Simulation summary

Task: estimate the r2SCAN+rVV10 result for the (11-1) surface of BaAgAsS3 (C2/m) (ending in half a plane of S over As).
Answer: Δz of surface S (positive away from the slab center) -0.30 Å